At the r²SCAN+rVV10 and r²SCAN level, Sr₂BiInS₅ (Cmc2₁) shows a peak electromechanical coupling k² of the shear thickness mode of 2.7 %, a largest effective transverse piezoelectric coefficient of a clamped film of 0.49 C/m2 and a maximum energy harvesting figure of merit of 0.93 GPa. According to DFT (r2SCAN), ZnP2 (Pna21) has a peak electromechanical coupling k² of the shear thickness mode of 0.0 %, a largest effective transverse piezoelectric coefficient of a clamped film of 0.07 C/m2 and a maximum energy harvesting figure of merit of 0 GPa.